Within DFT-PBE, MgRuP2 in R3m is found to have a formation energy from the elements of -0.11 eV/atom.